First-principles data

crystal; symmetry; case; theory; result
Tl₂BaSiS₄; P2₁/c; (100) slab; HSE06, as a correction to r2SCAN+rVV10; HSE06 electron affinity 2.38 eV
Hg₁₀Zn₆MoO₁₅(BO₃); P1; -; hybrid DFT (HSE06); calculated bandgap 1.08 eV
Cu6MnSb6SiF42; R-3; -; DFT (r2SCAN); "density 4.20 g/cc; energy relative to the most stable decomposition products 66 meV atom⁻¹; E_coh per atom 3.81 eV/atom"
EuGe₁₆Te₃₁; P1; -; hybrid DFT (HSE06); calculated bandgap 0.71 eV